First-principles data

Calculations on the gas-phase reaction WF6 + HOSiH2OSiH2OH → W(OSiH2OSiH2OH)F5 + HF (second reactant: a molecular model of a pair of neighbouring silanols; surface modeled: silica) with ωB97X-D3(BJ) yield a Mayer bond order (MBO) of the newly formed H–F bond in the second product of 0.97.